formula  symmetry  theory  modulus of rigidity [GPa]  modulus of elasticity in tension [GPa]
N$_6$Ta$_3$Zr  P2$_1$/m  DFT (PBEsol)  147  380
Ge3As2P  C2/m  r2SCAN+rVV10  26  62
Fe$_5$Pd  Cmmm  r2SCAN meta-GGA  58  156
Lu2Mn2O7  Fd-3m  r2SCAN+U  126  317
Pd$_5$Te$_7$  C2/m  r2SCAN+rVV10  15  42
Ga$_2$Sr  P6/mmm  r2SCAN meta-GGA  37  88
monoclinic Bi3AlS6  #11  r2SCAN+rVV10  14  36
Ruddlesden-Popper Sr3Cr2O7  I4/mmm  r2SCAN+U  82  207
CeO$_8$Zr$_3$  I-42m  r2SCAN meta-GGA  50  137
orthorhombic BiSbSe$_3$  -  r2SCAN+rVV10  15  39
Mg2HgSe3  Cmc21  r2SCAN meta-GGA  16  43
MgNb$_2$O$_6$  P2$_1$/c  r2SCAN meta-GGA  75  193